{"compound": "orthorhombic Sr2ZrTiO6", "space_group": "Pmm2, orthorhombic", "method": "DFT-r2SCAN", "remark": "doubtful: it includes the strain energy of another functional's geometry", "ΔEf [eV/atom]": -3.5}
{"compound": "rhombohedral ordered Sn0.5Ge0.5Te", "space_group": "R3m, rhombohedral", "method": "PET-OMAD-S (machine-learned potential)", "ΔEf [eV/atom]": -0.2}
{"compound": "orthorhombic Pt2InP", "space_group": "Pmn2_1, orthorhombic", "method": "DFT-r2SCAN", "remark": "doubtful: it includes the strain energy of another functional's geometry", "ΔEf [eV/atom]": -0.5}
{"compound": "tetragonal LaAuCoGe2", "space_group": "I-4m2, tetragonal", "method": "RPBE", "remark": "doubtful: it includes the strain energy of another functional's geometry", "ΔEf [eV/atom]": -0.4}
{"compound": "orthorhombic ordered Sc0.5In0.5N", "space_group": "Pna2_1, orthorhombic", "method": "DFT-PBEsol", "ΔEf [eV/atom]": -0.9}
{"compound": "hexagonal Sm2Fe3Ge", "space_group": "P6_3/mmc, hexagonal", "method": "DFT-PBE", "ΔEf [eV/atom]": -0.2}
{"compound": "orthorhombic AgCuAl2", "space_group": "Pmm2, orthorhombic", "method": "DFT-PBEsol", "ΔEf [eV/atom]": -0.1}
{"compound": "monoclinic Al4NPAs2", "space_group": "Cm, monoclinic", "method": "DFT-PBE", "ΔEf [eV/atom]": -0.5}